Computed values

Formula; Case; Method; Remark; Result
amorphous In-Ga-Zn oxide (In:Ga:Zn = 1:3:6); "O atom (bonded to 1 In, 1 Ga and 2 Zn; 3.62 Å from the defect) at interstitial H (charge +1; as a hydroxyl; nearest metals Ga at 2.4 Å, Ga at 2.5 Å, Zn at 2.6 Å, Zn at 2.7 Å and Ga at 2.9 Å)"; HSE06 on r2SCAN geometries; "such values missed their lab check; a learned potential made the glass"; quadrupole coupling C_Q of ¹⁷O 3.00 MHz
amorphous In-Ga-Zn oxide (In:Ga:Zn = 1:2:1); "O atom (of a hydroxyl; neighbours Ga at 1.84 Å (which has 4 O), Zn at 2.11 Å (5 O); H at 0.989 Å; 0.99 Å from the defect) at an O vacancy holding two H (charge +2; as one H on metal and a hydroxyl; the missing O was bonded to 2 Ga and 1 Zn; nearest metals Ga at 1.7 Å, Zn at 2.1 Å, Ga at 2.9 Å, Ga at 3.1 Å and Zn at 3.3 Å)"; HSE06 on r2SCAN geometries; "such values missed their lab check; a learned potential made the glass; includes a lasting rearrangement of the glass"; "quadrupole coupling C_Q of ¹⁷O 5.92 MHz; field-gradient asymmetry η 0.74"
a-In–Ga–Zn–O with cation ratio In:Ga:Zn = 1:1:4; O atom (bonded to 2 In and 1 Zn at 1.86 to 2.10 Å), defect-free, quenched sample 6; r2SCAN; "such values missed their lab check; a learned potential made the glass"; "quadrupole coupling C_Q of ¹⁷O 5.22 MHz; field-gradient asymmetry η 0.39"
amorphous indium-gallium oxide (1:2 In:Ga); "O atom (bonded to 1 In and 3 Ga; to 1 In and 2 Ga without the defect; 3.99 Å from the defect) at an O vacancy (charge +2; the missing O was bonded to 1 In and 2 Ga; nearest metals Ga at 2.1 Å, Ga at 2.2 Å, In at 2.9 Å, In at 3.3 Å and Ga at 3.4 Å)"; HSE06 on r2SCAN geometries; "such values missed their lab check; a learned potential made the glass; the sign means little, as η is near 1"; quadrupole coupling C_Q of ¹⁷O -4.04 MHz
amorphous indium-gallium oxide (1:1 In:Ga); "O atom (bonded to 1 In and 2 Ga; 2.13 Å from the defect) at interstitial H (charge -1; as a hydroxyl; nearest metals Ga at 2.6 Å, In at 2.7 Å, In at 2.9 Å, In at 2.9 Å and Ga at 2.9 Å)"; r2SCAN; "such values missed their lab check; a learned potential made the glass; metals trap two of the electrons, and in HSE06 such forms are almost never as stable as charge +1"; "quadrupole coupling C_Q of ¹⁷O 3.72 MHz; field-gradient asymmetry η 0.34"
a-In2O3; "O atom (bonded to 4 In; 2.68 Å from the defect) at an O vacancy (charge +2; the missing O was bonded to 4 In; nearest metals In at 2.3 Å, In at 2.5 Å, In at 2.5 Å, In at 2.7 Å and In at 3.7 Å)"; r2SCAN; "such values missed their lab check; a learned potential made the glass"; "quadrupole coupling C_Q of ¹⁷O 2.93 MHz; field-gradient asymmetry η 0.89"
amorphous In-Zn oxide (In:Zn = 1:5); O atom (bonded to 2 In and 1 Zn at 1.91 to 2.13 Å), defect-free, quenched sample 5; r2SCAN; "such values missed their lab check; a learned potential made the glass"; "quadrupole coupling C_Q of ¹⁷O 4.36 MHz; field-gradient asymmetry η 0.54"
amorphous gallium-zinc oxide (1:2 Ga:Zn); "O atom (bonded to 1 Ga and 2 Zn; 3.46 Å from the defect) at an O vacancy (charge 0; the missing O was bonded to 4 Zn; nearest metals Zn at 1.5 Å, Zn at 1.6 Å, Zn at 1.9 Å, Zn at 2.2 Å and Zn at 3.1 Å)"; HSE06 on r2SCAN geometries; "such values missed their lab check; a learned potential made the glass"; quadrupole coupling C_Q of ¹⁷O 5.14 MHz